Calculated properties

- amorphous Si3N4 with 4.3 F and 4.3 NH per nm², reaction N-H* + Hf(OtBu)4 → N-Hf(OtBu)3* + tBuOH (Hf(OtBu)4 = tetrakis(tert-butoxo)hafnium), 1.16 nm² cell: HSE06-D3(BJ)//r²SCAN+rVV10 (remark: r2SCAN+rVV10 missed its lab check on barriers; crowded by its periodic images; its edge-sharing tetrahedra may be unusually reactive; one patch of a glass that a learned potential made; the slab has a lower form) activation barrier (from the adsorbed state) 0.72 eV, transition-state energy (relative to the separated reactants) -0.65 eV
- distorted cubic TaN(100), bare, reaction C2H3O2* → CH3* + CO2 at a full inhibitor layer of acetic acid (bound by AcOH → C2H3O2* + ½ H2; 5.2 per nm²), 1.54 nm² supercell: rev-vdW-DF2//r²SCAN+rVV10 (remark: r2SCAN+rVV10 missed its lab check on layers' densities and losses; a higher saddle may lie on the way; the ideal slab's distortion is peculiar to this cell) activation barrier 2.70 eV
- α-cristobalite SiO2(101) with 4.9 Cl per nm², reaction Cl* + Hf(MeCp)2Me(OMe) → Me* + Hf(MeCp)2Cl(OMe) (Hf(MeCp)2Me(OMe) = methoxo(methyl)bis(methylcyclopentadienyl)hafnium), 1.63 nm² cell: r²SCAN+rVV10 (remark: this method missed its lab check on barriers; a higher saddle may lie on the way) activation barrier (from the adsorbed state) 1.09 eV, transition-state energy (relative to the separated reactants) 0.45 eV
- amorphous MoO₃ slab with a surface OH density of 4.1 per nm², modeling the native oxide on molybdenum, reaction C4H10O3P* + H2 → BuPO3H2 + H* at a full inhibitor layer of butylphosphonic acid (bound by BuPO3H2 + OH* → PC4H10O3* + H2O; 3.4 per nm²), 1.46 nm² supercell: HSE06-D3(BJ)//r²SCAN+rVV10 (remark: r2SCAN+rVV10 missed its lab check on layers' densities and losses; from a constrained structure, not a true saddle; one patch of a glass that a learned potential made; the reference surface relaxed to a lower form) activation barrier (from the adsorbed state) 1.24 eV, transition-state energy (relative to the separated reactants) 1.16 eV
- amorphous WO3 with 4.1 OH per nm² (a model of tungsten's native oxide), carrying the product of MoO2(acac)2 → MoO2(acac)* + acac*, reaction MoO2(acac)* + H2 → (MoO2(acac)·H2)* (with its H-H bond parted), 1.46 nm² cell: r²SCAN+rVV10 (remark: not checked against measurements; a spin crossing wasn't calculated; one patch of a glass that a learned potential made; the path was followed in a higher electronic state; the precursor's own reaction is doubtful) activation barrier (from the adsorbed state) 1.64 eV, transition-state energy (relative to the separated reactants) 1.57 eV
- a-HfO₂ slab with 6.7 surface OH per nm², reaction C6H9* + H2O → BuCCH + OH* at a full inhibitor layer of 1-hexyne (bound by BuCCH + OH* → C6H9* + H2O; 5.0 per nm²), 1.19 nm² supercell: rev-vdW-DF2//r²SCAN+rVV10 (remark: r2SCAN+rVV10 missed its lab check on layers' densities and losses; one patch of a glass that a learned potential made; other bonds change too; the reference surface relaxed to a lower form) activation barrier (from the adsorbed state) 0.65 eV, transition-state energy (relative to the separated reactants) -0.17 eV, reaction energy (from the separated reactants to the adsorbed products) -1.06 eV, reaction energy (from the separated reactants to the separated products) -0.74 eV, desorption energy of the gaseous product 0.32 eV
- bare TiN(100) surface, reaction RuCpEt(CO)2 → Ru(C5H5)Et(CO)* + CO* (RuCpEt(CO)2 = dicarbonyl(cyclopentadienyl)(ethyl)ruthenium), 1.16 nm² supercell: RPBE//r²SCAN+rVV10 (remark: r2SCAN+rVV10 missed its lab check on barriers) activation barrier (from the adsorbed state) 1.30 eV, transition-state energy (relative to the separated reactants) 1.76 eV
- bare Ru(0001), reaction C7H5O* + H2 → benzaldehyde + H* at a full inhibitor layer of benzaldehyde (bound by benzaldehyde → C7H5O* + ½ H2; 2.5 per nm²), 1.57 nm² cell: RPBE//r²SCAN+rVV10 (remark: r2SCAN+rVV10 missed its lab check on layers' densities and losses; includes a rearrangement of the surface) activation barrier (from the adsorbed state) 0.10 eV
- clean W(110), reaction [C5H7O2]* + WF6 → F* + [C5H7O2]WF5* at a full inhibitor layer of acetylacetone (enol) (bound by Hacac → C5H7O2* + ½ H2; 2.7 per nm²), 1.48 nm² supercell: r²SCAN+rVV10 (remark: not checked against measurements; the adsorbed precursor is ionized, so this holds only at about one per cell) activation barrier (from the adsorbed state) 1.40 eV
- Mo(110)-(2×1)-O (0.5 ML, threefold hollow sites), reaction MoCl5 → MoCl4* + Cl* at a full inhibitor layer of butanethiol (bound by BuSH → C4H9S* + ½ H2; 5.0 per nm²), less one molecule per cell,, 1.82 nm² supercell: r²SCAN+rVV10 (remark: not checked against measurements; an unconfirmed saddle; the adsorbed precursor is ionized, so this holds only at about one per cell; the reference layer relaxed to a lower form) activation barrier (from the adsorbed state) 0.16 eV
- a-Al₂O₃ with 7.2 F/nm², reaction Hf(MeCp)2Me(OMe) → Hf(MeCp)2(OMe)* + Me* (Hf(MeCp)2Me(OMe) = methoxo(methyl)bis(methylcyclopentadienyl)hafnium), 2.22 nm² supercell: optB88-vdW//r²SCAN+rVV10 (remark: r2SCAN+rVV10 missed its lab check on barriers; a lower path may exist; a structure isn't fully relaxed; one patch of a glass that a learned potential made; the slab has a lower form) activation barrier (from the adsorbed state) 1.71 eV, transition-state energy (relative to the separated reactants) -0.65 eV
- Si(100)-(2×1) with H-Si-Si-H surface dimers (one H per dimer atom), reaction MoO2(acac)2 → MoC10H14O5* + O* (MoO2(acac)2 = bis(acetylacetonato)dioxomolybdenum), 2.36 nm² supercell: rev-vdW-DF2//r²SCAN+rVV10 (remark: r2SCAN+rVV10 missed its lab check on barriers) activation barrier (from the adsorbed state) 0.56 eV, transition-state energy (relative to the separated reactants) -0.19 eV
- bare NiAl(110) surface, reaction MoO2Cl2 → MoO2Cl2* (between the inhibitors) at a full inhibitor layer of butanethiol (bound by BuSH → C4H9S* + ½ H2; 6.5 per nm²), less one molecule per cell,, 0.92 nm² supercell: rev-vdW-DF2//r²SCAN+rVV10 (remark: not checked against measurements; the adsorbed precursor is ionized, so this holds only at about one per cell; the reference layer relaxed to a lower form; the top may be a constrained point on the way into the layer) activation barrier (from the adsorbed state) 0.94 eV
- clean Cu(111), reaction Mn(EtCp)2 → Mn(EtCp)* + EtCp* (Mn(EtCp)2 = bis(ethylcyclopentadienyl)manganese), 0.88 nm² supercell: rev-vdW-DF2//r²SCAN+rVV10 (remark: r2SCAN+rVV10 missed its lab check on barriers; crowded by its periodic images; includes a change of spin, on which the methods differ by about 1 eV) activation barrier (from the adsorbed state) 1.07 eV
- bare CoSi2(111), ending in a Si-Co-Si trilayer, reaction Ru(tmm)(CO)3 → Ru(tmm)(CO)2* + CO* (with further changes of bonds; Ru(tmm)(CO)3 = tricarbonyl(trimethylenemethane)ruthenium), 1.10 nm² cell: r²SCAN+rVV10 (remark: this method missed its lab check on barriers; a higher saddle may lie on the way; a lower path may exist; a lower, reacted state exists; includes a rearrangement of the surface; the adsorbed molecule has a nearly broken bond) activation barrier (from the adsorbed state) 1.17 eV
- bare Ta(110), reaction Ru(EtCp)2 → Ru(EtCp)* + EtCp* (Ru(EtCp)2 = bis(ethylcyclopentadienyl)ruthenium), 1.23 nm² cell: RPBE//r²SCAN+rVV10 (remark: r2SCAN+rVV10 missed its lab check on barriers; a higher saddle may lie on the way; the adsorbed molecule has a nearly broken bond) activation barrier (from the adsorbed state) 0.48 eV
- clean NiSi(010) facet (space group No. 62 in the Pnma setting, shortest lattice vector b), reaction Hf(NMe2)4 → Hf(NMe2)3* + NMe2* (Hf(NMe2)4 = tetrakis(dimethylamido)hafnium) at a full inhibitor layer of butanethiol (bound by BuSH → C4H9S* + H*; 4.4 per nm²), 1.13 nm² supercell: r²SCAN+rVV10 (remark: not checked against measurements; crowded by its periodic images; from a constrained structure, not a true saddle; the slab has a lower form) activation barrier (from the adsorbed state) 4.81 eV